LAK on r2SCAN geometries gives a Zn atom (bonded to 4 O; 2.87 Å from the defect) at an O vacancy holding two H (charge +2; as one H on metal and a hydroxyl; the missing O was bonded to 1 In and 3 Zn; nearest metals Zn at 1.9 Å, In at 1.9 Å, Zn at 2.0 Å, Zn at 3.1 Å and Zn at 3.2 Å) in low-density non-crystalline InGaZnO4 (mass density 4.75 g/cm³) (remark: such values missed their lab check; a learned potential made the glass) a ⁶⁷Zn quadrupole coupling C_Q (eQV_zz/h) of -7.1 MHz.
r2SCAN predicts that a Zn atom (bonded to 4 O; 3.71 Å from the defect) at an O vacancy (charge 0; the missing O was bonded to 2 Ga and 2 Zn; nearest metals Ga at 1.6 Å, Ga at 1.7 Å, Zn at 2.6 Å, Zn at 2.8 Å and Zn at 3.3 Å) in amorphous Ga-Zn oxide (Ga:Zn = 1:2) (remark: such values missed their lab check; a learned potential made the glass; includes a lasting rearrangement of the glass) has a ⁶⁷Zn quadrupole coupling C_Q (eQV_zz/h) of 19.5 MHz and an EFG asymmetry parameter η of 0.65.
LAK on r2SCAN geometries gives a Zn atom (bonded to 4 O; 2.67 Å from the defect) at interstitial H (charge -1; as H on metal; nearest metals In at 2.0 Å, In at 2.1 Å, Zn at 2.4 Å, Zn at 2.6 Å and Zn at 2.7 Å) in a-InZnO (In:Zn = 1:3) (remark: such values missed their lab check; a learned potential made the glass; usually not the lowest form at this charge) a ⁶⁷Zn quadrupole coupling C_Q (eQV_zz/h) of 23.2 MHz.
HSE06 on r2SCAN geometries predicts that a Zn atom (bonded to 4 O; 3.48 Å from the defect) at an O vacancy holding one H (charge -1; as H on metal; the missing O was bonded to 1 In and 2 Zn; nearest metals Zn at 1.8 Å, In at 2.1 Å, Zn at 2.8 Å, Zn at 2.8 Å and Zn at 3.0 Å) in amorphous 1:3:6 indium-gallium-zinc oxide (remark: such values missed their lab check; a learned potential made the glass; it may ionize in a larger cell; metals trap two of the electrons, and in HSE06 such forms are almost never as stable as charge +1) has a ⁶⁷Zn quadrupole coupling C_Q (eQV_zz/h) of 25.1 MHz.
r2SCAN predicts that a Zn atom (bonded to 4 O; 3.85 Å from the defect) at an O vacancy (charge 0; the missing O was bonded to 2 In and 2 Zn; nearest metals In at 1.6 Å, Zn at 1.8 Å, Zn at 2.1 Å, In at 2.3 Å and Ga at 3.7 Å) in amorphous 5:1:6 indium-gallium-zinc oxide (remark: such values missed their lab check; a learned potential made the glass; the sign means little, as η is near 1) has a ⁶⁷Zn quadrupole coupling C_Q (eQV_zz/h) of -19.6 MHz and an EFG asymmetry parameter η of 0.95.
r2SCAN gives a Zn atom (bonded to 4 O; 2.74 Å from the defect) at interstitial H (charge -1; as a hydroxyl; nearest metals Zn at 2.2 Å, Zn at 2.7 Å, In at 2.7 Å, Zn at 2.7 Å and Zn at 2.8 Å) in amorphous In-Ga-Zn oxide (In:Ga:Zn = 1:1:4) (remark: such values missed their lab check; a learned potential made the glass; it may ionize in a larger cell; metals trap two of the electrons, and in HSE06 such forms are almost never as stable as charge +1) a ⁶⁷Zn quadrupole coupling C_Q (eQV_zz/h) of 14.5 MHz and an EFG asymmetry parameter η of 0.68.
LAK on r2SCAN geometries predicts that a Zn atom (bonded to 5 O; 3.37 Å from the defect) at interstitial H (charge -1; as H on metal; nearest metals Zn at 1.7 Å, In at 2.1 Å, Zn at 2.3 Å, Ga at 2.6 Å and In at 3.2 Å) in amorphous 1:1:2 indium-gallium-zinc oxide (remark: such values missed their lab check; a learned potential made the glass; usually not the lowest form at this charge) has a ⁶⁷Zn quadrupole coupling C_Q (eQV_zz/h) of -22.2 MHz.
r2SCAN gives a Zn atom (bonded to 5 O; 3.67 Å from the defect) at interstitial H (charge +1; as a hydroxyl; nearest metals In at 2.6 Å, Zn at 2.6 Å, In at 2.7 Å, In at 2.9 Å and In at 3.0 Å) in a-InZnO (In:Zn = 1:1) (remark: such values missed their lab check; a learned potential made the glass; includes a lasting rearrangement of the glass) a ⁶⁷Zn quadrupole coupling C_Q (eQV_zz/h) of -25.7 MHz and an EFG asymmetry parameter η of 0.18.